| Crystal | Symmetry | lab value | Theory | Theoretical smallest direct gap [eV] |
|---|---|---|---|---|
| pyrite FeS2 | - | - | DSH | 2.896 |
| CdSe | R3m, #160 | CdSe (wurtzite, P63mc): band gap 1.75 eV (300 K) | DSH | 1.721 |